Simulation summary

When YCuSTe [R$\bar{3}$m, rhombohedral] is calculated with DFT-PBEsol (remark: doubtful), the orientationally averaged electronic relative permittivity ε$_{r}$,∞ is 11.18 and the n$_{avg}$ (long-wavelength limit, mean over directions) is 3.344.
When NbAu$_{5}$ [Cmmm, orthorhombic] (-2.4% [001] uniaxial strain, lateral dimensions fixed) is calculated with DFT (r2SCAN), the wavenumber of the lowest-lying optical phonon at the Brillouin zone centre (negative if imaginary) is 57.77 1/cm.
When TlHfS$_{2}$Cl [P2$_{1}$/m, monoclinic] (+1.5% strain applied along the [010] axis) is calculated with DFT-PBEsol (remark: doubtful), the static dielectric constant ε$_{0}$ is 25.
We ran hybrid DFT (HSE06) on La2NiZn [Amm2] and found that its electronic DOS in a window of about ±0.2 eV centered on the Fermi energy is 0.694 states/eV per atom and its average band velocity magnitude at E$_{F}$ is 2.471 10⁵ m/s.